When an ordered monolayer of the alcohol C8H18O (R-OH → RO* + ½ H2, R = octyl) on clean rhodium (111) surface (coverage 4.6 molecules nm⁻², 2 per surface cell) is calculated with rev-vdW-DF2 (remark: not checked against measurements), the monolayer formation energy per molecule from the uncoated substrate and the vapor (negative values favorable) is -0.89 eV, the energy change per unit area on reaction of the gas with the uncoated surface (negative if energy is released) is -4.1 eV/nm² and the Φ_bare is 5.46 eV.

We ran r2SCAN+rVV10 on rev-vdW-DF2 geometries on an ordered monolayer of the alcohol C12H26O (R-OH → RO* + H*, R = dodecyl, H* on a surface anion) on bare tetragonal SrTiO3(001), SrO-ended (coverage 3.3 molecules nm⁻², 1 per surface cell) (remark: not checked against measurements) and found that its monolayer formation energy per molecule from the uncoated substrate and the vapor (negative values favorable) is -2.34 eV.

We ran r2SCAN+rVV10 on rev-vdW-DF2 geometries on an ordered monolayer of the phosphonic acid C12H24F3O3P (R-PO(OH)2 → RPO3H* + ½ H2, R = 12,12,12-trifluorododecyl) on clean nickel (111) surface (coverage 4.81 molecules nm⁻², 1 per surface cell) (remark: not checked against measurements) and found that its monolayer formation energy per molecule from the uncoated substrate and the vapor (negative values favorable) is -2.74 eV and its Φ_bare is 5.02 eV.

When an ordered monolayer of the thiol C18H38S (R-SH → RS* + H*, R = octadecyl, H* on a surface anion) on bare (001)-oriented monoclinic ZrO₂ surface (coverage 2.48 molecules nm⁻², 2 per surface cell) is calculated with BEEF-vdW on rev-vdW-DF2 geometries (remark: not checked against measurements; the surface may rebuild to a lower form; includes a rearrangement of the surface), the monolayer formation energy per molecule from the uncoated substrate and the vapor (negative values favorable) is -2.12 eV.

When an ordered monolayer of the phosphonic acid C6H7O3P (R-PO(OH)2 → RPO3* + H2, R = phenyl) on bare NiAl(110) (4.33 molecules per nm², 2 per cell) is calculated with optB88-vdW on rev-vdW-DF2 geometries (remark: not checked against measurements), the monolayer formation energy per molecule from the uncoated substrate and the vapor (negative values favorable) is -2.88 eV.

When an ordered monolayer of the thiol C12H23F3S (R-SH → RS* + ½ H2, R = 12,12,12-trifluorododecyl) on bare (100) surface of TiN (coverage 4.48 molecules nm⁻², 2 per surface cell) is calculated with BEEF-vdW on rev-vdW-DF2 geometries (remark: not checked against measurements), the monolayer formation energy per molecule from the uncoated substrate and the vapor (negative values favorable) is -1.64 eV and the Φ_bare is 3.14 eV.

When an ordered monolayer of the phosphonic acid C6H2F5O3P (R-PO(OH)2 → RPO3H* + ½ H2, R = pentafluorophenyl) on clean platinum (111) surface (coverage 3.75 molecules nm⁻², 2 per surface cell) is calculated with BEEF-vdW on rev-vdW-DF2 geometries (remark: not checked against measurements; includes a rearrangement of the surface), the monolayer formation energy per molecule from the uncoated substrate and the vapor (negative values favorable) is -0.78 eV.

When an ordered monolayer of the amine C4H11N (R-NH2 → RNH2*, R = butyl) on bare WC(0001), ending in W (3.9 molecules per nm², 2 per cell) is calculated with BEEF-vdW on rev-vdW-DF2 geometries (remark: not checked against measurements), the monolayer formation energy per molecule from the uncoated substrate and the vapor (negative values favorable) is -1.06 eV and the Φ_bare is 5.11 eV.

We ran r2SCAN+rVV10 on rev-vdW-DF2 geometries on an ordered monolayer of the carboxylic acid C12H24O3 (R-COOH → RCOO* + ½ H2, R = 11-hydroxyundecyl) on clean tantalum (110) surface (coverage 4.35 molecules nm⁻², 1 per surface cell) (remark: not checked against measurements; a carboxylate has bent over, and binds through its carbon too) and found that its monolayer formation energy per molecule from the uncoated substrate and the vapor (negative values favorable) is -4.64 eV.

When an ordered monolayer of the sulfonic acid C6H6O3S (R-SO3H → RSO3* + H*, R = phenyl, H* on a surface anion) on bare rutile SnO₂(110) (coverage 3.11 molecules nm⁻², 2 per surface cell) is calculated with rev-vdW-DF2 (remark: not checked against measurements; sensitive to the slab's thickness), the monolayer formation energy per molecule from the uncoated substrate and the vapor (negative values favorable) is -2.87 eV and the energy change per unit area on reaction of the gas with the uncoated surface (negative if energy is released) is -8.9 eV/nm².

When an ordered monolayer of the carboxylic acid C7H5F9O2 (R-COOH → RCOO* + ½ H2, R = 1H,1H,2H,2H-perfluorohexyl) on bare W(110) (2.36 molecules per nm², 1 per cell) is calculated with optB88-vdW on rev-vdW-DF2 geometries (remark: not checked against measurements; a carboxylate has bent over, and binds through its carbon too), the monolayer formation energy per molecule from the uncoated substrate and the vapor (negative values favorable) is -2.97 eV.

We ran r2SCAN+rVV10 on rev-vdW-DF2 geometries on an ordered monolayer of the amine C8H19N (R-NH2 → RNH2*, R = octyl) on bare Mo₂N(001) in its β phase (coverage 5.54 molecules nm⁻², 1 per surface cell) (remark: not checked against measurements; r2SCAN+rVV10's magnetism here may be an artefact; the uncoated surface has a lower, rebuilt form) and found that its monolayer formation energy per molecule from the uncoated substrate and the vapor (negative values favorable) is -1.72 eV.

When an ordered monolayer of the thiol C12H23F3S (R-SH → RS* + H*, R = 12,12,12-trifluorododecyl, H* on a surface anion) on bare (10-10) surface of AlN (coverage 4.32 molecules nm⁻², 2 per surface cell) is calculated with BEEF-vdW on rev-vdW-DF2 geometries (remark: not checked against measurements), the monolayer formation energy per molecule from the uncoated substrate and the vapor (negative values favorable) is -3.48 eV.

We ran BEEF-vdW on rev-vdW-DF2 geometries on an ordered monolayer of C6H6O (R-OH → RO* + H*, R = phenyl, H* on a surface anion) on bare anatase TiO2(101) (5.17 molecules per nm², 2 per cell) (remark: not checked against measurements) and found that its monolayer formation energy per molecule from the uncoated substrate and the vapor (negative values favorable) is -0.64 eV.

When an ordered monolayer of C6H6O (R-OH → RO* + ½ H2, R = phenyl) on bare Cu(100) (5.26 molecules per nm², 2 per cell) is calculated with rev-vdW-DF2 (remark: not checked against measurements), the monolayer formation energy per molecule from the uncoated substrate and the vapor (negative values favorable) is -0.69 eV, the energy change per unit area on reaction of the gas with the uncoated surface (negative if energy is released) is -3.6 eV/nm² and the Φ_bare is 4.81 eV.

When an ordered monolayer of the alkene C14H28 (C-H* + R-CH=CH2 → C-CH2CH2R*, R = dodecyl) on diamond(111) with each outermost C atom bearing one H (coverage 3.65 molecules nm⁻², 1 per surface cell) is calculated with optB88-vdW on rev-vdW-DF2 geometries (remark: not checked against measurements), the monolayer formation energy per molecule from the uncoated substrate and the vapor (negative values favorable) is -1.61 eV.

When an ordered monolayer of the phosphonic acid C8H19O3P (R-PO(OH)2 → RPO3H* + H*, R = octyl, H* on a surface anion) on adsorbate-free α-Al₂O₃(1-102) (coverage 2.74 molecules nm⁻², 2 per surface cell) is calculated with BEEF-vdW on rev-vdW-DF2 geometries (remark: not checked against measurements; protons moved, so the layer isn't quite the equation's product), the monolayer formation energy per molecule from the uncoated substrate and the vapor (negative values favorable) is -4.01 eV.

When an ordered monolayer of the phosphonic acid C8H19O3P (R-PO(OH)2 → RPO3H* + H*, R = octyl, H* on a surface anion) on bare hexagonal La2O3(0001) (2.99 molecules per nm², 2 per cell) is calculated with optB88-vdW on rev-vdW-DF2 geometries (remark: not checked against measurements; protons moved, so the layer isn't quite the equation's product; includes a rearrangement of the surface), the monolayer formation energy per molecule from the uncoated substrate and the vapor (negative values favorable) is -4.51 eV.

We ran optB88-vdW on rev-vdW-DF2 geometries on an ordered monolayer of the carboxylic acid C13H26O2 (R-COOH → RCOO* + ½ H2, R = dodecyl) on clean titanium (0001) surface (coverage 5.39 molecules nm⁻², 2 per surface cell) (remark: not checked against measurements; r2SCAN+rVV10's magnetism here may be an artefact; a carboxylate has bent over, and binds through its carbon too; without spin, though the layer may be magnetic) and found that its monolayer formation energy per molecule from the uncoated substrate and the vapor (negative values favorable) is -6.00 eV.

When an ordered monolayer of C6H6O (R-OH → RO* + ½ H2, R = phenyl) on bare Ir(111) (5.24 molecules per nm², 2 per cell) is calculated with r2SCAN+rVV10 on rev-vdW-DF2 geometries (remark: not checked against measurements; a thicker slab probably binds a little more strongly), the monolayer formation energy per molecule from the uncoated substrate and the vapor (negative values favorable) is -0.33 eV.

When an ordered monolayer of the alcohol C18H38O (R-OH → RO* + ½ H2, R = octadecyl) on bare Co(0001) (3.81 molecules per nm², 1 per cell) is calculated with rev-vdW-DF2 (remark: not checked against measurements), the monolayer formation energy per molecule from the uncoated substrate and the vapor (negative values favorable) is -2.29 eV, the energy change per unit area on reaction of the gas with the uncoated surface (negative if energy is released) is -8.7 eV/nm² and the Φ_bare is 5.22 eV.

When an ordered monolayer of the alcohol C4H10O (R-OH → RO* + H*, R = butyl, H* on a surface anion) on bare (110) surface of RuO₂ (coverage 3.4 molecules nm⁻², 2 per surface cell) is calculated with r2SCAN+rVV10 on rev-vdW-DF2 geometries (remark: not checked against measurements; r2SCAN+rVV10's magnetism here may be an artefact; without spin, though the layer may be magnetic), the monolayer formation energy per molecule from the uncoated substrate and the vapor (negative values favorable) is -2.07 eV.

When an ordered monolayer of the phosphonic acid C4H11O3P (R-PO(OH)2 → RPO3H* + ½ H2, R = butyl) on bare ZrN(100) (4.77 molecules per nm², 1 per cell) is calculated with optB88-vdW on rev-vdW-DF2 geometries (remark: not checked against measurements), the monolayer formation energy per molecule from the uncoated substrate and the vapor (negative values favorable) is -4.50 eV.

We ran r2SCAN+rVV10 on rev-vdW-DF2 geometries on an ordered monolayer of the carboxylic acid C13H26O2 (R-COOH → RCOO* + H*, R = dodecyl, H* on a surface anion) on bare (10-10) surface of GaN (coverage 2.43 molecules nm⁻², 2 per surface cell) (remark: not checked against measurements) and found that its monolayer formation energy per molecule from the uncoated substrate and the vapor (negative values favorable) is -4.58 eV.

When an ordered monolayer of the amine C12H27N (R-NH2 → RNH2*, R = dodecyl) on bare TiC(100) (4.29 molecules per nm², 2 per cell) is calculated with BEEF-vdW on rev-vdW-DF2 geometries (remark: not checked against measurements), the monolayer formation energy per molecule from the uncoated substrate and the vapor (negative values favorable) is -1.28 eV and the Φ_bare is 4.65 eV.

When an ordered monolayer of the amine C12H27N (R-NH2 → RNH2*, R = dodecyl) on bare Ga₂O₃(010) in its β phase (coverage 1.46 molecules nm⁻², 1 per surface cell) is calculated with rev-vdW-DF2 (remark: not checked against measurements; the uncoated surface has a lower, rebuilt form), the monolayer formation energy per molecule from the uncoated substrate and the vapor (negative values favorable) is -2.90 eV and the energy change per unit area on reaction of the gas with the uncoated surface (negative if energy is released) is -4.2 eV/nm².

When an ordered monolayer of the thiol C6H6S (R-SH → RS* + H*, R = phenyl, H* on a surface anion) on bare rutile GeO2(110) (4.2 molecules per nm², 3 per cell) is calculated with r2SCAN+rVV10 on rev-vdW-DF2 geometries (remark: not checked against measurements; sensitive to the slab's thickness; not every molecule is bonded to the surface; protons moved, so the layer isn't quite the equation's product), the monolayer formation energy per molecule from the uncoated substrate and the vapor (negative values favorable) is -1.47 eV.

When an ordered monolayer of the carboxylic acid C13H26O2 (R-COOH → RCOO* + ½ H2, R = dodecyl) on bare CoSi2(111), ending in a Si-Co-Si trilayer (5.47 molecules per nm², 2 per cell) is calculated with optB88-vdW on rev-vdW-DF2 geometries (remark: not checked against measurements; includes a rearrangement of the surface), the monolayer formation energy per molecule from the uncoated substrate and the vapor (negative values favorable) is -1.61 eV.

When an ordered monolayer of the silanetriol C6H7F9O3Si (O-H* + R-Si(OH)3 → O-Si(OH)2R* + H2O, R = 1H,1H,2H,2H-perfluorohexyl) on 4H-SiC(0001), with one OH on each top Si atom (coverage 3.49 molecules nm⁻², 2 per surface cell) is calculated with r2SCAN+rVV10 on rev-vdW-DF2 geometries (remark: not checked against measurements; on the hexagonally stacked one of this polytype's two terraces; the silanes aren't cross-linked), the monolayer formation energy per molecule from the uncoated substrate and the vapor (negative values favorable) is -1.09 eV.

We ran optB88-vdW on rev-vdW-DF2 geometries on an ordered monolayer of the thiol C6H6S (R-SH → RS* + ½ H2, R = phenyl) on clean aluminum (111) surface (coverage 4.84 molecules nm⁻², 2 per surface cell) (remark: not checked against measurements; a thicker slab binds a little more weakly) and found that its monolayer formation energy per molecule from the uncoated substrate and the vapor (negative values favorable) is -1.45 eV.

We ran rev-vdW-DF2 on an ordered monolayer of the carboxylic acid C8H8O2 (R-COOH → RCOO* + ½ H2, R = benzyl) on clean gold (111) surface (coverage 3.43 molecules nm⁻², 1 per surface cell) (remark: not checked against measurements; without the herringbone reconstruction) and found that its monolayer formation energy per molecule from the uncoated substrate and the vapor (negative values favorable) is -0.25 eV, its energy change per unit area on reaction of the gas with the uncoated surface (negative if energy is released) is -0.9 eV/nm² and its Φ_bare is 5.46 eV.

When an ordered monolayer of the alkyne C10H18 (R-C≡CH → RCC* + ½ H2, R = octyl) on bare RuAl(110) (3.19 molecules per nm², 2 per cell) is calculated with optB88-vdW on rev-vdW-DF2 geometries (remark: not checked against measurements; r2SCAN+rVV10's magnetism here may be an artefact), the monolayer formation energy per molecule from the uncoated substrate and the vapor (negative values favorable) is -2.77 eV.